| crystal | space group | functional | formation enthalpy [eV atom⁻¹] |
|---|---|---|---|
| Cs2LiAsO4 | Cmc21 | r²SCAN | -1.94 |
| ScMgAu | Pnma | r²SCAN | -0.67 |
| Sc2NiIn8 | P4/mmm | r²SCAN | -0.34 |
| La10Sn3Bi3 | P-62m | r²SCAN | -0.92 |
| Y3Mg3Ir2Ag | P-62m | r²SCAN | -0.56 |
| Sr5Al10Si14O48 | P1 | r²SCAN | -3.19 |
| La3Pt2AuIn3 | P-62m | r²SCAN | -1.03 |
| K2CaCd2O4 | C2/m | r²SCAN | -1.70 |